First-principles data

According to BLYP, the Re_Hg defect in cinnabar-type mercury(II) selenide (site fraction 1/12) has a theoretical E_LUMO − E_HOMO of 0.000 eV.

According to r²SCAN+D3(BJ), monoclinic Bi1 S1 Sb1 Se2 (space group Pm, monoclinic) has a bulk modulus of 34 GPa.

At the HSE12 level, tetragonal La1 Mg6 Y1 (space group P4/mmm, tetragonal) shows a bulk modulus of 40 GPa.

At the WC level, the (11-20) surface of KSrSb (space group P63/mmc) (11.5 Å film) shows an electron affinity of 2.58 eV.